First-principles data

Crystal & Symmetry & System & Functional & Remark & Magnetic moment [μB/atom] \\
\hline
La₂FeSnO₆ & R3̄ & (112̄0)-oriented surface, 5.8 Å thick & hybrid DFT (HSE06) & not the ground state & 0.40 \\
CrCoP & Pnma & - & DFT (PBEsol) & - & 0.44 \\